When Au3In2Sn2 (C2/m) is calculated with r2SCAN meta-GGA, the minimum gold–tin bond distance d_min is 2.78 Å and the minimum gold–indium bond distance d_min is 2.81 Å.
We ran r²SCAN+rVV10 on AuGa4Te7 (Pmn2_1) and found that its minimum gallium–tellurium bond distance d_min is 2.61 Å and its minimum gold–tellurium bond distance d_min is 2.64 Å.
When orthorhombic SrPbO3 is calculated with r2SCAN meta-GGA, the minimum lead–oxygen bond distance d_min is 2.18 Å and the minimum strontium–oxygen bond distance d_min is 2.50 Å.
We ran r2SCAN meta-GGA on Sm3CuSnS7 (P6_3) and found that its minimum copper–sulfur bond distance d_min is 2.23 Å, its minimum tin–sulfur bond distance d_min is 2.38 Å and its minimum samarium–sulfur bond distance d_min is 2.77 Å.
We ran r2SCAN meta-GGA on Mn3Rh3Se8 (R-3m) and found that its minimum manganese–selenium bond distance d_min is 2.49 Å and its minimum rhodium–selenium bond distance d_min is 2.50 Å.
When NaCdP (Pnma) is calculated with r2SCAN meta-GGA, the minimum cadmium–phosphorus bond distance d_min is 2.64 Å and the minimum sodium–phosphorus bond distance d_min is 2.94 Å.
We ran r2SCAN meta-GGA on Ti6Rh5Ge (Immm) and found that its minimum titanium–rhodium bond distance d_min is 2.68 Å and its minimum titanium–germanium bond distance d_min is 2.75 Å.
We ran r2SCAN meta-GGA on HfNiZn2 (Cmcm) and found that its distance between nearest zinc atoms is 2.37 Å, its minimum nickel–zinc bond distance d_min is 2.39 Å and its minimum hafnium–nickel bond distance d_min is 2.70 Å.